DFT results

We ran learned potential, on a structure that it relaxed and DFT didn't on the (10-13) surface of TiMoN2 [P63/mmc] and found that its adsorption energy of H by a learned potential, on a structure that it relaxed and DFT didn't is -0.55 eV, its adsorption energy of OH by a learned potential, on a structure that it relaxed and DFT didn't is -1.82 eV and its adsorption energy of H less that of OH by a learned potential, on a structure that it relaxed and DFT didn't is 1.26 eV.
When the (001) surface plane of Mn3Bi [Pmmn, no. 59] (slab: large) is calculated with learned potential, on a structure that it relaxed and DFT didn't, the adsorption energy of H by a learned potential, on a structure that it relaxed and DFT didn't is 0.16 eV, the adsorption energy of S by a learned potential, on a structure that it relaxed and DFT didn't is 0.47 eV and the adsorption energy of H less that of S by a learned potential, on a structure that it relaxed and DFT didn't is -0.31 eV.
When the (100) surface plane of Ti3TaC4 [Pm-3m, no. 221] (slab: large) is calculated with learned potential, on a structure that it relaxed and DFT didn't, the adsorption energy of H by a learned potential, on a structure that it relaxed and DFT didn't is -0.31 eV.
When the (001) surface plane of CeB2C2 [P4/mbm, no. 127] (slab: large) is calculated with learned potential, on a structure that it relaxed and DFT didn't, the adsorption energy of H by a learned potential, on a structure that it relaxed and DFT didn't is -0.86 eV.
We ran learned potential, on a structure that it relaxed and DFT didn't on the (001) surface plane of MoMn7As4 [P4mm, no. 99] (slab: large) and found that its adsorption energy of H by a learned potential, on a structure that it relaxed and DFT didn't is -0.25 eV, its adsorption energy of N by a learned potential, on a structure that it relaxed and DFT didn't is 0.34 eV and its adsorption energy of H less that of N by a learned potential, on a structure that it relaxed and DFT didn't is -0.58 eV.
We ran learned potential, on a structure that it relaxed and DFT didn't on the (110) surface plane of MnCoRuSn [F-43m, no. 216] and found that its adsorption energy of H by a learned potential, on a structure that it relaxed and DFT didn't is -0.83 eV.